| Formula | Case | Functional | Remark | Equilibrium charge state with EF = E_VBM of Si0.25Ge0.75 [e] | Charge state with the lowest formation energy for EF at the CBM of Si0.25Ge0.75 [e] |
|---|---|---|---|---|---|
| near-interface V_Ge at SiO2/relaxed Si0.25Ge0.75(001) | at a depth of 2.1 Å in the Si0.25Ge0.75 from interface 2, with 2 Ge + 2 Si as nearest neighbors | DFT-HSE06 | one site in one model; shallow levels aren't counted; the carrier is trapped on other atoms nearby | 0.00 | -2 |